Calculated properties

Formula, Symmetry, Theory, Result
orthorhombic MgB2O4, "Ama2, orthorhombic", r2SCAN, crystallographic density D_x 3.25 g/cm3; energy of cohesion 6.34 eV per atom
ScZrGe, P4/nmm, r2SCAN, crystallographic density D_x 5.54 g/cm3; E_compound − E_competing phases 64 meV atom⁻¹; energy of cohesion 5.28 eV per atom; N(E_F) 0.58 per eV per atom
Li2Mn3CrO8, C2/m, r2SCAN, crystallographic density D_x 4.32 g/cm3; E_compound − E_competing phases -1 meV atom⁻¹; energy of cohesion 5.02 eV per atom
tetragonal Rh5Be3Zn2, "P4/mmm, tetragonal", r2SCAN, crystallographic density D_x 9.55 g/cm3; E_compound − E_competing phases 22 meV atom⁻¹; energy of cohesion 4.69 eV per atom; N(E_F) 0.66 per eV per atom
tetragonal TiVSb, "P4/nmm, tetragonal", r2SCAN, crystallographic density D_x 6.85 g/cm3; E_compound − E_competing phases 40 meV atom⁻¹; energy of cohesion 4.36 eV per atom; N(E_F) 0.56 per eV per atom
tetragonal TiCrH4, "P4/mmm, tetragonal", r2SCAN, crystallographic density D_x 4.13 g/cm3; E_compound − E_competing phases -3 meV atom⁻¹; energy of cohesion 3.20 eV per atom; N(E_F) 0.24 per eV per atom
MgB2ON2, Cmc21, r2SCAN, crystallographic density D_x 3.14 g/cm3; E_compound − E_competing phases 302 meV atom⁻¹; energy of cohesion 6.03 eV per atom
hexagonal NaNbO2, "P-6m2, hexagonal", r2SCAN, crystallographic density D_x 5.61 g/cm3; E_compound − E_competing phases 14 meV atom⁻¹; energy of cohesion 5.75 eV per atom